Ge, sheet by GFN1-xTB (tight binding) -> density of states within about 0.2 eV of the Fermi level 0.080 states/eV per atom
B2NP [C2/m] by rev-vdW-DF2 -> formation energy -0.29 eV/atom